First-principles data

Formula & Symmetry & System & Theory & Energy above the competing phase assemblage in the local-density approximation [meV atom⁻¹] \\
\hline
WFe4Al3 & Im-3m & compare: mixture & LDA against the same mixture & -174 \\
NaCu3S2 & P-42m & compare: mixture & LDA against the same mixture & 83 \\
LiMnPO4·6H2O & R3 & compare: mixture & LDA against the same mixture & 33 \\
Ni3Pb2Se2 shandite & - & compare: mixture & LDA against the same mixture & 31 \\